DFT results

Within DFT-PBEsol, orthorhombic CoAg (space group Cmmm) is found to have an atomic volume of 14.0 Å3/atom.
Within DFT (LDA), tetragonal CdHgBr4 (space group P-4m2) is found to have an atomic volume of 30.2 Å3/atom.
K2Sr3La2O7 (space group Immm) (-1.2% uniaxial strain along [100]) was studied in PET-OMAD-S (machine-learned potential), where its atomic volume equals 18.0 Å3/atom.
Within SevenNet-l3i5+D3(BJ) (machine-learned potential), orthorhombic Hf2SnGeO8 (space group Immm) (-2.4% [100] uniaxial strain) is found to have an atomic volume of 11.7 Å3/atom.